Computed values

- Se2Te4Zr3 (Cm, No. 8): r2SCAN (remark: doubtful: it includes the strain energy of another functional's geometry) E_form -1.23 eV per atom
- Ga3Al4N7 (R3m): PET-MAD-S 1.6+D3(BJ) (machine-learned potential) E_form -1.26 eV per atom
- InPd2Pt (P4/mmm, No. 123): LDA E_form -0.44 eV per atom
- NbZr2SiC4 (P3m1): TM (remark: doubtful: it includes the strain energy of another functional's geometry) E_form -0.04 eV per atom
- As2In4NP (R3m, No. 160): HSE06 E_form -0.06 eV per atom
- BeBi2Cs2K2 (R3m, No. 160): PBEsol E_form -0.26 eV per atom
- CuSnTa (P6_3/mmc, No. 194): r2SCAN-L E_form 0.19 eV per atom
- O7Sn2Ti2 (C2/m, No. 12): TM (remark: doubtful: it includes the strain energy of another functional's geometry) E_form -2.26 eV per atom